Calculations on KTl2LuF6 (I4/m) with r2SCAN with spin–orbit coupling yield a SOC-induced valence-band spin splitting of 0.00 meV, an α (VB spin splitting) of 0.00 eV Å, a conduction-band spin splitting Δc of 0.00 meV and a spin-splitting coefficient αCB of 0.00 eV Å.